Computed values

Within PBEsol, ZnIn2S2Se2 (P1) (at 8 GPa) is found to have a calculated smallest direct gap of 1.109 eV.